## monoclinic ScGaSi₂O₇ in C2
DFT-PBEsol results
hole mass (harmonic mean over directions): 2.168 m_e

## tetragonal In₃P₂As in I4̄m2, -1.6% biaxial strain in the (100) plane
DFT-PBEsol results
remark: doubtful: the gap is so narrow that the bands may be inverted
hole mass (harmonic mean over directions): 0.067 m_e

## monoclinic GeSi₂O₆ in C2, +1% biaxial strain in the (001) plane, other dimensions held
mBJ results
remark: doubtful
hole mass (harmonic mean over directions): 4.044 m_e

## cubic perovskite YAlO₃
DFT-PBE results
hole mass (harmonic mean over directions): 0.748 m_e
shear modulus (Hill average): 137.7 GPa
Young's modulus (Hill average): 336.5 GPa
elastic constant C11: 368.8 GPa
elastic constant C12: 117.8 GPa

## MgSnS2, sheet, +2% uniaxial strain along a shortest lattice vector
DFT-PBE results
remark: doubtful
hole mass (harmonic mean over directions): 1.434 m_e

## SnGe3Te4 in Cm, -1% biaxial strain in the (001) plane
MS2 results
hole mass (harmonic mean over directions): 0.182 m_e

## monoclinic Pb₃GeTe₄ in Cm, at 3 GPa
rev-vdW-DF2 results
hole mass (harmonic mean over directions): 0.123 m_e

## tetragonal KLiTe in P4/nmm, +1.5% biaxial strain in the (001) plane
rev-vdW-DF2 results
remark: doubtful
hole mass (harmonic mean over directions): 0.529 m_e